First-principles data

Pt2PdNi3 (space group P3m1, no. 156) by GGA-PBEsol => bulk modulus 237 GPa
Ni6Cu2Zn (space group Fmmm) by PET-OMat-S (machine-learned potential) => bulk modulus 175 GPa
PbCdF4 (space group P4/mmm, no. 123) by GGA-PBEsol => bulk modulus 92 GPa
ZrNiSi3 (space group Cmmm, no. 65) by HSE => bulk modulus 162 GPa
FePt2Pd (space group Pmmm, no. 47) by rVV10 => bulk modulus 195 GPa
WSi (space group P4/nmm, no. 129) by r²SCAN => bulk modulus 256 GPa
RhCu6Pt (space group P-6m2, no. 187) by r²SCAN => bulk modulus 187 GPa
ZrIr6Al (space group P4/mmm, no. 123) by GGA-PBEsol => bulk modulus 302 GPa
MnIr2Ga4 (space group R-3m, no. 166) by GGA-PBEsol => bulk modulus 169 GPa
USiS (space group P4/nmm) by MACE-MPA-0 (machine-learned potential) => bulk modulus 79 GPa
Sc2Ir3PdSi4 (space group P-4m2, no. 115) by SevenNet-0 (machine-learned potential) => bulk modulus 169 GPa
Sc4AgNi2Li (space group R-3m) by r²SCAN => bulk modulus 86 GPa
Ag2Se (space group Cmcm, no. 63) by GGA-PBEsol => bulk modulus 28 GPa
Mg3MnO4 (space group Cmmm) by HSE => bulk modulus 165 GPa
FeIr4Cd3 (space group P4/mmm) by GGA-PBEsol => bulk modulus 205 GPa
Sn3P4 (space group P-43m, no. 215), in the Ge3P4 lattice by GGA-PBEsol => bulk modulus 89 GPa